Task: estimate the HSE06 result for AgCu₂AsS₄ (I4̄).
Answer: calculated least direct gap 0.87 eV